Q: What does r2SCAN give for Sc3Rh2PtGa3 in P-62m?
A: The colour parameter L* is 75, the CIE a* is -3, the CIELAB b* is -2 and the CIE 1976 a,b chroma is 4.